Formula, Space group, Functional, Result
Ba6Ag2P, P2_1/c, DFT (r2SCAN), mean Bader basin volume (Ba) 44.9 Å³; mean Bader basin volume (Ag) 59.4 Å³; mean Bader basin volume (P) 42.0 Å³
Sr2Pd5Ga5, Pmmm, DFT (r2SCAN), mean Bader basin volume (Sr) 18.1 Å³; mean Bader basin volume (Pd) 20.1 Å³; mean Bader basin volume (Ga) 17.4 Å³
ZrPdGa2, Cmcm, DFT (r2SCAN), mean Bader basin volume (Zr) 15.1 Å³; mean Bader basin volume (Pd) 19.8 Å³; mean Bader basin volume (Ga) 16.0 Å³
La8SnGe5, I-4, DFT (r2SCAN), mean Bader basin volume (La) 25.3 Å³; mean Bader basin volume (Sn) 41.4 Å³; mean Bader basin volume (Ge) 36.4 Å³
MgZn6Ga, Pmm2, DFT (r2SCAN), mean Bader basin volume (Mg) 6.6 Å³; mean Bader basin volume (Zn) 17.1 Å³; mean Bader basin volume (Ga) 19.1 Å³
La5Au2N2, Ima2, r2SCAN+rVV10, mean Bader basin volume (La) 24.7 Å³; mean Bader basin volume (Au) 40.4 Å³; mean Bader basin volume (N) 17.5 Å³
La8Ge5Bi, I-4, DFT (r2SCAN), mean Bader basin volume (La) 25.3 Å³; mean Bader basin volume (Ge) 36.2 Å³; mean Bader basin volume (Bi) 42.5 Å³
ScMgIr, I4mm, DFT (r2SCAN), mean Bader basin volume (Sc) 12.0 Å³; mean Bader basin volume (Mg) 8.3 Å³; mean Bader basin volume (Ir) 35.0 Å³